| crystal | symmetry | theory | calculated band gap [eV] |
|---|---|---|---|
| ordered InSb0.75P0.25 | No. 121 | HSE06 | 0.50 |
| NaTlS2 | Pna21 | r²SCANh | 2.09 |